| formula | system | theory | remark | mean Bader charge ⟨q_Si⟩ of its bonding partners before the recoil [e] |
|---|---|---|---|---|
| Si(111), with one H on each top Si atom, then modified (added HCl: 2.6 per nm²) | recoil ejection of Cl from the surface, kick along the outward normal to the Cl atom, which has 1 Cl-Si bond to the surface and is outermost, 1.15 nm² cell at 0 K | r2SCAN | Bader's method divides the host's own bonds unreliably | 1.85 |
| Si0.5Ge0.5(100), with OH on each dimer's Si and H on its Ge, on alternate sides of the row | recoil ejection of OH from the surface, OH recoiling as a unit along the outward normal, bound to the surface by 1 O–Si bond, its O initially 0.57 Å below the uppermost atom, 1.22 nm² supercell at 0 K | r2SCAN | Bader's method divides the host's own bonds unreliably | 1.16 |